Computed values

compound, system, functional, remark, result
bare Ru(0001), "ordered monolayer of the amine C4H11N (R-NH2 → RNH2*, R = butyl), 3.97 molecules per nm², 1 per cell", optB88-vdW on rev-vdW-DF2 geometries, this kind of calculation missed its lab check; such changes were mostly too negative; noisy by about 0.05 eV, Φ_coated − Φ_uncoated -2.68 eV
"HfO2 (amorphous, 6.7 surface OH per nm²)", "I atom (bonded to Hf of the surface; accepting an H bond from O) of reacted HI (split into I (on Hf) and H (on O)), coverage 0.84 × 10¹⁴ cm⁻²", HSE06 ΔSCF on r2SCAN+rVV10 geometries, "its lab check passed, but had no case like this; one small patch, and a learned potential made the glass; other products may be lower", "I 3d5/2 BE (vs. E_vac of the adsorbate-free surface, one-point calibration to experiment) 622.90 eV"
amorphous indium zinc oxide with an atomic In:Zn ratio of 1:5, "Zn atom (neighbours O at 1.91, 1.99, 2.04 and 2.18 Å; H at 1.73 Å; nearest metal Zn at 2.84 Å; 1.73 Å from the defect) at interstitial H (charge 0; as H on metal; nearest metals Zn at 1.7 Å, Zn at 1.8 Å, Zn at 2.9 Å, Zn at 3.2 Å and Zn at 3.2 Å)", DFT-r2SCAN, a learned potential made the glass; the isotropic part lacks core polarization; this form is never the stable one in HSE06, ⁶⁷Zn isotropic hyperfine parameter A_iso -23.9 MHz; principal ⁶⁷Zn hyperfine coupling constant of smallest magnitude -8.4 MHz; intermediate-magnitude ⁶⁷Zn A-tensor principal component -25.9 MHz; zinc-67 principal hyperfine parameter A of largest magnitude -37.5 MHz
gas-phase ion-pair formation e⁻ + Si(NMe2)(OMe)2 → Si(NMe2)(OMe)⁺ + OCH3⁻ + e⁻, -, B2GP-PLYP-D3(BJ)//ωB97X-D3(BJ), not checked against measurements, "Eth (thermochemical, 0 K) 9.21 eV"
clean Cu(111) single-crystal surface, "ordered monolayer of the thiol C6HF5S (R-SH → RS* + ½ H2, R = pentafluorophenyl), molecular coverage 3.64 nm⁻², 2 per periodic cell", optB88-vdW on rev-vdW-DF2 geometries, not checked against measurements; without the metal adatoms that real thiolates bind, "average reaction energy per adsorbate (uncoated surface and gas as reference, negative = favourable) -1.42 eV"
amorphous Ga-Zn oxide (Ga:Zn = 1:2), "O atom (neighbours Ga at 1.82 Å (which has 3 O), Zn at 1.95 Å (5 O), Zn at 1.96 Å (4 O); 3.78 Å from the defect) at interstitial H (charge 0; as a hydroxyl; nearest metals Ga at 2.4 Å, Zn at 2.5 Å, Ga at 2.6 Å, Zn at 2.7 Å and Zn at 2.8 Å)", DFT-r2SCAN, not checked against measurements; a learned potential made the glass; this form is never the stable one in HSE06, one-third of the trace of the ¹⁷O hyperfine tensor -71.0 MHz; ¹⁷O hyperfine tensor eigenvalue closest to zero -57.0 MHz; ¹⁷O HFC tensor principal value of intermediate magnitude -58.0 MHz; oxygen-17 principal hyperfine parameter A of largest magnitude -98.0 MHz
the reaction Ir(CH2CHCH2)3* → Ir(CH2CHCH2)2(CH2CHCH)* + H* on Al/Ir-terminated IrAl(110) precovered with 2.8 CH2CHCH2 per nm², 1.79 nm² cell, harmonic transition-state theory on rev-vdW-DF2, "this method missed its lab check on clean surfaces' barriers; may be too fast, as any rise to the separated fragments isn't counted", "log10(kf/s⁻¹) at 200 °C 8.5; log10(kf/s⁻¹) at 300 °C 9.1; log10(kf/s⁻¹) at 400 °C 9.6; log10(sr) at 300 °C, with sr the reactive sticking coefficient without blocking by the layer -3.0"
bare a-Al2O3, "reaction Hf(MeCp)2Me(OMe) → Hf(MeCp)2(OMe)* + Me* (Hf(MeCp)2Me(OMe) = methoxo(methyl)bis(methylcyclopentadienyl)hafnium), lateral cell area: 1.11 nm²", ωB97M-V//r2SCAN+rVV10, not checked against measurements; one patch of a glass that a learned potential made, "final-state energy with products adsorbed, relative to reactants at infinite separation -3.08 eV"
"dissociative electron ionisation of an isolated SiCl2(CO) molecule giving neutral SiCl(CO), Cl⁺ and 2 outgoing electrons", -, r2SCAN-D4//ωB97X-D3(BJ), not checked against measurements, "Eth (thermochemical, 0 K) 16.47 eV"
the gas-phase reaction Se(NEt2)2 + NH3 → Se(NH2)(NEt2) + HNEt2, -, transition-state theory on r2SCAN-D4//ωB97M-V, not checked against measurements; the barrier from the reactants' complex may be much higher, log10 of the rate per molecule in s⁻¹ at a co-reactant partial pressure of 100 Pa and 200 °C -11.2; log10 of the rate per molecule in s⁻¹ at a co-reactant partial pressure of 100 Pa and 300 °C -8.9; log10 of the rate per molecule in s⁻¹ at a co-reactant partial pressure of 100 Pa and 400 °C -7.3
a-Ta2O5 with an OH site density of 4.7 sites/nm², "reaction [C2H5O]* + MoO2Cl2 → Cl* + [C2H5O]MoO2Cl at a full inhibitor layer of ethanol (bound by EtOH + OH* → C2H5O* + H2O; 4.7 per nm²), less one molecule per cell,, lateral cell area: 1.27 nm²", HSE06-D3(BJ)//r2SCAN+rVV10, not checked against measurements; in the adsorbed product the ligand only bridges to the surface; one patch of a glass that a learned potential made; the slab has a lower form, "final-state energy with products adsorbed, relative to reactants at infinite separation -0.85 eV"
bare NiSi(010) slab cut from the Pnma cell with b as its shortest edge, "reaction [C4H9S]* + HfCl4 → Cl* + [C4H9S]HfCl3 at a full inhibitor layer of butanethiol (bound by BuSH → C4H9S* + H*; 4.4 per nm²), less one molecule per cell,, lateral cell area: 1.13 nm²", optB88-vdW//r2SCAN+rVV10, not checked against measurements; the reference layer relaxed to a lower form; the separated products may be too high; the slab has a lower form, E(separated products) − E(separated reactants) 1.10 eV
cleavage of the Si–H bond in the SiH2(GeH3)–H cluster model of SiGe by OH⁻ in aqueous solution, "3 extra explicit H2O, [etchant] = 1 M, associative alternative to the lowest pathway found", r2SCAN-D4/SMD//B3LYP-D4, this method missed its lab check, largest free energy barrier at 25 °C measured from the reactants or any preceding minimum 69.7 kJ/mol
"Hf,C-codoped wurtzite AlN with 8.33% of the cation sites occupied by Hf and 8.33% of the anion sites by C", "0 GPa, Al44Hf4C4N44 quasirandom supercell, single configuration", r2SCAN+rVV10, the same calculation in HSE06 missed its lab check, computed energy gap (counting any defect levels) 3.30 eV
interstitial B at the Σ3 (112)[1-10] symmetric tilt grain boundary in fluorite CoSi2, areal solute density 1/1.04 nm⁻², DFT-PBEsol, not checked against measurements; the fracture surfaces are metastable, "Δ(2γ_int) per solute atom in the Rice-Wang model, solute at its most stable site on either fracture surface (negative = embrittling) -0.46 eV"
gas-phase dissociative ionization e⁻ + SnMe(SiH3) → SnMe⁺ + SiH3 + 2 e⁻, -, ωB97M-V//ωB97X-D3(BJ), not checked against measurements, "Eth (thermochemical, 0 K) 8.92 eV"